Computed values

Q: What does SCAN give for tetragonal WSi2 in I4/mmm?
A: The E$_f$ is -0.28 eV atom⁻¹.
Experimentally, it has a formation enthalpy of -94.1 kJ/mol (298 K).